Crystal	Space group	Theory	Result	expt.
Tl2VBr5Cl	I4mm	r²SCAN+U+rVV10	largest sphere-integrated spin magnetic moment 1.00 μB	-
V6O11F	P1	r²SCAN+U	largest sphere-integrated spin magnetic moment 1.40 μB	-
AlGa2Pt2NiTi3	Amm2	r2SCAN	largest sphere-integrated spin magnetic moment 0.40 μB	-
In2AgBa8	C2/m	r2SCAN	largest sphere-integrated spin magnetic moment 0.06 μB	-
In4Co2Y5	Pbam	r2SCAN	largest sphere-integrated spin magnetic moment 1.50 μB; ΔE (lowest non-altermagnetic order minus lowest altermagnetic order) -16 meV per magnetic atom	-
CoSc6Te2	P-62m	r2SCAN	largest sphere-integrated spin magnetic moment 1.12 μB	-
Pt4NiBa2Ge3	P-4m2	r2SCAN	largest sphere-integrated spin magnetic moment 0.80 μB	-
V4WPt5	P4/mmm	r2SCAN	largest sphere-integrated spin magnetic moment 1.43 μB	-
EuY3P4O16	Cm	r2SCAN	largest sphere-integrated spin magnetic moment 5.92 μB	-
Zn5VTi6	Cmmm	r2SCAN	largest sphere-integrated spin magnetic moment 1.81 μB	-
FeTe3O7Br	P2_1/c	r²SCAN+U	largest sphere-integrated spin magnetic moment 3.84 μB; ΔE (lowest non-altermagnetic order minus lowest altermagnetic order) -15 meV per magnetic atom	-
PdAgAsO6	P-31c	r2SCAN	largest sphere-integrated spin magnetic moment 0.58 μB; average spin splitting within 1 eV below the valence band maximum 0.019 eV; mean spin splitting ⟨ΔEs⟩ of the empty bands (lowest 1 eV) 0.010 eV; ΔE (lowest non-altermagnetic order minus lowest altermagnetic order) 35 meV per magnetic atom	-
BiFeO3	C2/m	r²SCAN+U	largest sphere-integrated spin magnetic moment 3.94 μB; average spin splitting within 1 eV below the valence band maximum 0.036 eV; mean spin splitting ⟨ΔEs⟩ of the empty bands (lowest 1 eV) 0.016 eV; ΔE (lowest non-altermagnetic order minus lowest altermagnetic order) 44 meV per magnetic atom	BiFeO3 (R3c): ordered moment = 3.75 μB (for Fe)
MnK2Se2	Ibam	r²SCAN+rVV10	largest sphere-integrated spin magnetic moment 4.16 μB	-
FeTiSi2	Immm	r2SCAN	largest sphere-integrated spin magnetic moment 1.63 μB; ΔE (lowest non-altermagnetic order minus lowest altermagnetic order) -13 meV per magnetic atom	-
Sr2Pb2Cu3CmO8	P2/m	r²SCAN+U	largest sphere-integrated spin magnetic moment 6.48 μB	-
HfTiAs	Pnma	r2SCAN	largest sphere-integrated spin magnetic moment 0.26 μB	-
VScZnO4	C2/m	r²SCAN+U	largest sphere-integrated spin magnetic moment 1.51 μB; ΔE (lowest non-altermagnetic order minus lowest altermagnetic order) -9.5 meV per magnetic atom	-
AgCu4U	F-43m	r2SCAN	largest sphere-integrated spin magnetic moment 2.30 μB	-
Y2BiFeO7	Imma	r²SCAN+U	largest sphere-integrated spin magnetic moment 3.99 μB; average spin splitting within 1 eV below the valence band maximum 0.043 eV; mean spin splitting ⟨ΔEs⟩ of the empty bands (lowest 1 eV) 0.081 eV; ΔE (lowest non-altermagnetic order minus lowest altermagnetic order) 5.4 meV per magnetic atom	-
NiCu2O4	C2/c	r²SCAN+U	largest sphere-integrated spin magnetic moment 1.68 μB	-
NpTl2GeSe4	P2/m	r²SCAN+rVV10	largest sphere-integrated spin magnetic moment 3.09 μB	-
IrRh12Mn3	P4/mmm	r2SCAN	largest sphere-integrated spin magnetic moment 3.75 μB	-
YFeRhGe2	I-4m2	r2SCAN	largest sphere-integrated spin magnetic moment 2.86 μB	-